Task: estimate the DD-RSH-CAM result for Ta on Si's site in zinc-blende GeSi (F-43m).
Answer: Ta–Si nearest-neighbour bond length for charge +1 2.54 Å, distance of the Ta atom from the lattice site, charge +1 2.19 Å, Ta–Si nearest-neighbour bond length for charge 0 2.52 Å, distance of the Ta atom from the lattice site, charge 0 2.25 Å, Ta–Si nearest-neighbour bond length for charge -1 2.45 Å and distance of the Ta atom from the lattice site, charge -1 2.29 Å